Calculated properties

DFT (r2SCAN) predicts that the 24 In atoms in low-density amorphous InGaZnO4 (5.53 g/cm³) (quenched, defect-free, sample ID 4) (remark: such values missed their lab check, which had only other elements; a learned potential made the glass) has a ¹¹⁵In C_Q magnitude averaged over all sites of 226 MHz, an average absolute ¹¹⁵In NQCC (C_Q) across the 16 sites bonded to 5 O atoms of 234 MHz and an average absolute ¹¹⁵In NQCC (C_Q) across the 8 sites bonded to 6 O atoms of 211 MHz.